Compound & Symmetry & Case & Theory & Electron affinity (EA) [eV] \\
\hline
AgZnNiF6 (010) surface & C2/c & top layer Zn, then 2 F and NiF2, from the bulk band edges & HSE06 hybrid DFT & 5.83 \\
β-magnesium pyrophosphate (110) surface & - & top layer 2 O, then Mg, from the bulk band edges & HSE06 hybrid DFT & 1.12 \\
(H3O)Al(H5O2)F5·2H2O (010) surface & Pc & top layer AlF4, then 6 H, from the bulk band edges & r2SCAN+rVV10 & 1.76 \\
AlVW2O8 (010) surface & P2/c & top layer 4 O, then AlV, from the bulk band edges & HSE06 hybrid DFT & 3.28 \\
Ba2YInS5 (100) surface & Cmc2_1 & top layer Ba2YInS5, then Ba2YInS5, from the bulk band edges & HSE06 hybrid DFT & 2.85 \\
KBaAsO4 (100) surface & Pnma & top layer K, then O, 2 O, As and BaO, from the bulk band edges & HSE06 hybrid DFT & 1.08 \\
sulvanite-type Cu3TaS4 & P-43m & (100) surface, ending in half a plane of Cu over 2 S, from the bulk band edges & r2SCAN meta-GGA & 2.65 \\
YCuS2 (001) surface & P2_12_12_1 & top layer S, then YCu, from the bulk band edges & r2SCAN meta-GGA & 4.32 \\